Computed values

HSE predicts that a (001)-oriented NiRu6Ta5 surface (space group No. 71) (6.4 Å thick layer) (remark: doubtful) has a density of states within about 0.2 eV of the Fermi energy of 0.587 states/eV per atom.
GGA-PBEsol predicts that the (10-11) surface of V5Co8 (space group R-3m) (11.8 Å film) (remark: doubtful) has a density of states within about 0.2 eV of the Fermi energy of 1.221 states/eV per atom, a spin polarization near the Fermi level of -19.77 % and a largest single-site spin moment (m_max) of 1.176 Bohr magnetons.
HSE predicts that CCr3N (space group No. 63) has a density of states within about 0.2 eV of the Fermi energy of 0.655 states/eV per atom.
HSE gives the (110) surface of Hf3ZrPd2 (space group P4mm) (4.6 Å film) a density of states within about 0.2 eV of the Fermi energy of 0.685 states/eV per atom.
r²SCAN gives CoPt2Ni2 (space group R3m) a density of states within about 0.2 eV of the Fermi energy of 0.934 states/eV per atom, a spin polarization near the Fermi level of -64.06 % and a largest single-site spin moment (m_max) of 2.120 Bohr magnetons.
TM gives CoMnS2 (space group No. 115) a density of states within about 0.2 eV of the Fermi energy of 0.664 states/eV per atom and an average vF of 2.199 10⁵ m/s.
HSE12s+SOC gives ThIr2Ge2 (space group P4/nmm) (remark: doubtful) a density of states within about 0.2 eV of the Fermi energy of 0.390 states/eV per atom.
HSE gives the (100) surface of NbW2Mo4 (space group I4mm) (6.3 Å film) (remark: doubtful: the cells may differ in a second way, such as a distortion that only some of them made, so their differences needn't come from the stated change) a density of states within about 0.2 eV of the Fermi energy of 0.699 states/eV per atom.